Computed values

Crystal & Symmetry & Case & Functional & Remark & Result \\
\hline
TaC & Fm$\bar{3}$m & P interstitial, lowest-energy site, kick-out configuration with P on the C site, P coordinated by 1 C, host C displaced from lattice sites & r²SCAN & - & partial charge on phosphorus from Bader analysis -0.72 e; V$_{Bader}$(P) 13.8 Å³ \\
ZrSiO4 & I41/amd & N on O's site next to P on Si's site, charge 0, atom: P with 1 N at 1.56 Å and 3 O at 1.57 Å, part of the defect & r²SCAN & - & ground-state q$_{Bader}$(P) 3.64 e \\
additional phosphorus atom in the amorphous Mo$_{2}$C matrix & - & inserted into the largest voids, then relaxed, average over sites & r²SCAN & a learned potential made the glass & Bader charge of P at the transition state of the easiest hop -0.72 e; volume assigned to phosphorus by Bader partitioning at the transition state of the lowest-activation-energy hop 14.7 Å³; local magnetic moment of P at the transition state of the lowest-barrier jump 0 μB; first-neighbor distance of P at the saddle of the hop with the lowest activation energy 2.12 Å \\
Co & P6$_{3}$/mmc & P$_\text{i}$ migration, ferromagnetic, highest transition state on the 3D diffusion path, P with 9 Co neighbors & RPBE & - & partial charge on phosphorus from Bader analysis -0.14 e; V$_{Bader}$(P) 10.9 Å³; P magnetic moment 0.04 μB; defect-induced change in the total magnetic moment -3.1 μB \\
zinc-blende GaP & F-43m & Be on Ga's site, charge -1 & r²SCAN & - & average net Bader charge of 4 phosphorus atoms at a distance of 2.2 Å from the defect centre -1.02 e; average net Bader charge of 12 gallium atoms at a distance of 3.8 Å from the defect centre 0.79 e \\
additional phosphorus atom in the amorphous Cu$_{50}$Ta$_{50}$ matrix & - & inserted into the largest voids, then relaxed, average over sites & r²SCAN & a learned potential made the glass & Bader charge of P at the transition state of the easiest hop -1.09 e; volume assigned to phosphorus by Bader partitioning at the transition state of the lowest-activation-energy hop 16.0 Å³; local magnetic moment of P at the transition state of the lowest-barrier jump 0 μB; first-neighbor distance of P at the saddle of the hop with the lowest activation energy 2.18 Å \\